First-principles data

Formula & Space group & Method & V/N [A^3/atom] \\
\hline
SrCoSi & P4/nmm & DFT (LDA) & 21.2 \\